Calculations on Li₃Ni₄Sb₇Sc₄Zn₃ (Imm2) with HSE06 yield a net magnetization of 0.00 μB/atom.
Calculations on the (100) surface plane of AlGe₅Ni₃Zn (Immm) (no spin) with r²SCAN yield a workfunction of 4.66 eV.
Calculations on Sc3ZrN4 (Pm-3m) (spin-orbit: if heavy) with r²SCAN yield a logarithmically averaged phonon energy ħω_log of 46.7 meV and a λ × mean-squared phonon energy from r2SCAN (SOC correction included, if any) of 764 meV².
Calculations on trirutile-type magnesium bismuthate (temperature: 300, grain: 50) with Boltzmann equation in r²SCAN yield a direction-averaged lattice contribution to the thermal conductivity at 300 K from Boltzmann transport theory at the r2SCAN level of 13.51 W m⁻¹ K⁻¹, a smallest principal value of the lattice thermal conductivity tensor at 300 K from the Boltzmann transport equation with r²SCAN of 13.46 W m⁻¹ K⁻¹, a κ_L anisotropy (max/min) at 300 K from the r²SCAN phonon BTE of 1.01, an average phonon broadening relative to mode frequency at 300 K from the BTE with the r2SCAN functional of 1.22 %, an off-diagonal share of the lattice thermal conductivity at 300 K from r2SCAN Boltzmann transport of 1.78 % and a mean phonon thermal conductivity κ_ph at 300 K and 50 nm grain size calculated with the r2SCAN functional of 5.8 W m⁻¹ K⁻¹.